Within r2SCAN on HSE06 geometries, a Mn atom occupying a Ga lattice site complexed with F at an interstitial site (Mn_{Ga}–F_{i}) in hexagonal GaN (charge -1, spin 2, about Cs symmetry, nucleus: Mn with 1 F at 1.82 Å and 4 N at 1.95 to 2.08 Å, part of the defect and with the most spin) (remark: transition-metal guests' couplings missed their lab check; the orbital term is left out, and may be large) is found to have a ⁵⁵Mn Fermi contact parameter of -76.4 MHz and a dipolar part T of the ⁵⁵Mn hyperfine interaction (A∥ = a_iso + 2T) of -29.4 MHz.